Simulation summary

Task: estimate the HSE06 result for HgZnSi2O6 (P3m1, no. 156).
Answer: calculated E_g 1.1 eV

Task: estimate the rMS-RPBEl result for Nb4Sn3 (I4/mmm, no. 139).
Answer: calculated E_g 0.0 eV

Task: estimate the PBEsol result for Mg3WNi12 (P4/mmm, no. 123).
Answer: magnetic moment 0.2 μB per atom

Q: What does WC give for LaSb (P4/mmm) (on the lattice of PuSb)?
A: The density of states within about 0.2 eV of the Fermi energy is 0.763 states/eV per atom and the avg. Fermi velocity v_F is 3.775 10⁵ m/s.

Q: What does HSE06 give for CoAl3 (P6_3/mmc, no. 194) (under uniaxial strain of +2.25% in the [0001] direction, other dimensions fixed)?
A: The calculated E_g is 0.0 eV.

Q: What does MACE-MPA-0 (machine-learned potential) give for Y5Lu3Sb8 (R-3m)?
A: The stiffness matrix element C44 is 48.85 GPa, the VRH Poisson's ratio is 0.251, the aggregate compressional wave velocity V_P is 3.944 km/s, the transverse wave speed c_T in a polycrystalline solid is 2.275 km/s and the Debye temperature from elastic constants is 243.7 K.

Q: What does evGW0@r2SCAN give for Hf2ZrSe6 (R-3)?
A: The calculated lowest direct bandgap is 2.088 eV.

Task: estimate the r2SCAN+D3(BJ) result for ReNb2S3Se3 (P3m1, no. 156).
Answer: formation energy from the elements -0.8 eV/atom